Computed values

r2SCAN+U gives the (11-20) surface of CuBe4AlO6 (P63/mmc) a surface energy γ of 1.5 J/m^2. r2SCAN+rVV10 predicts that a (010) slab of Mg3Te2Se (Cc) has a surface energy γ of 0.5 J/m^2. r²SCAN gives the (105) surface of Li4Zn3S5 (I-4m2) (remark: may be polar) a surface energy γ of 0.6 J/m^2. r²SCAN gives a (105) slab of Ge2Si (I4/mmm) a surface energy γ of 1.1 J/m^2. r²SCAN predicts that the (110) surface of PdSbO4 (I41md) has a surface energy γ of 1.1 J/m^2. r²SCAN gives a (010) slab of La2W3O12 (C2/c) a surface energy γ of 0.5 J/m^2. GGA-PBEsol gives the (10-13) surface of BaCuGe (P63/mmc) a surface energy γ of 0.7 J/m^2. r2SCAN+rVV10 predicts that the (0001) surface of KAc2Te3 (P63/mmc) has a surface energy γ of 0.4 J/m^2. GGA-PBEsol predicts that a (151) slab of NbW2B (Cmcm) has a surface energy γ of 3.8 J/m^2. r²SCAN predicts that a (01-14) slab of BaSrMg4N4 (P-3m1) has a surface energy γ of 0.8 J/m^2. r²SCAN predicts that a (111) slab of La2Hf2O7 pyrochlore has a surface energy γ of 1.2 J/m^2. r²SCAN gives a (211) slab of Sr2MgGeO5 (Ima2) (remark: may be polar) a surface energy γ of 1.1 J/m^2.